Simulation summary

At the PBE0-D3(BJ) level, the gas-phase reaction AuMe(CO) → AuMe + CO (remark: this method missed its lab check) shows an enthalpy of bond dissociation at 298 K of 151.1 kJ mol⁻¹ and a molar reaction entropy Δ_rS_m at 298 K and 1 bar of 145 J/(mol K).
According to r²SCAN-D4//PBE0-D3(BJ), the gas-phase reaction SnMe3I → SnMe2I + Me has an enthalpy of bond dissociation at 298 K of 255.7 kJ mol⁻¹.